Simulation summary

According to DFT (r2SCAN), Heusler YAg2In has a total magnetic moment per atom of 0.00 μ_B/atom.